r²SCAN+rVV10 gives the reaction I* + H* → HI(g) (recombinative desorption) at facing atoms of two dimer rows (Si-I and Si-H) on otherwise uncovered silicon (001) surface with 2×1 periodicity (2.36 nm² surface cell) (remark: a state with two lone dangling bonds may have a lower, spin-polarized form) a ZPE contribution to the reaction energy, taken to the separated products of -0.11 eV.
PBEsol ΔSCF on HSE06 geometries predicts that an O atom (bonded to 3 Zn at 1.97 to 2.10 Å and 1 In at 2.10 Å; 2.9 Å from the defect's centre; 2.9 Å into the amorphous InGaZn4O7 from the interface) at an O vacancy with added N (charge -1; 2.1 Å into the amorphous InGaZn4O7 from the interface) in a stack of bilayer of a-Al₂O₃ on top of a-InGaZn₄O₇ (remark: atoms' shifts narrowly missed their lab check; one small model of the interface) has an O 1s core-level shift (CLS) referenced to the same atom in the defect-free cell of -0.58 eV, an initial-state component of the O 1s CLS vs. the same atom in the defect-free cell of -0.49 eV and a final-state term of ΔEB(O 1s) relative to the same atom in the defect-free model of -0.09 eV.
r²SCAN with HSE06 band edges gives manganese on the lithium site in ferroelectric LiNbO₃ (R3c, #161) (remark: less sure for a partly filled d or f shell; the carriers may be the host's own; a charge may not be stable; the host's gap is unsure; this method missed its lab check) a transition level (4+/5+) above Ev of 0.66 eV, a transition level (4+/5+) below Ec of 4.37 eV, a transition level (3+/4+) above Ev of 0.66 eV and a transition level (3+/4+) below Ec of 4.37 eV.
r²SCAN on HSE06 geometries gives N on O's site next to Sr on Hf's site in HfZrO4 (Pc) (polar orthorhombic phase, Hf and Zr in alternate (001) planes, charge 0, spin 1/2, on the O site with 2 Hf and 1 Zr at a mean 2.11 Å, about C1 symmetry, nucleus: O with 2 Zr at 2.06 to 2.18 Å and 1 Hf at 2.13 Å, 2.68 Å from the atom with the most spin) a ¹⁷O CQ of 2.15 MHz and a ∫(ρ↑ − ρ↓) dV over the atom's Voronoi cell of 0.031 electrons.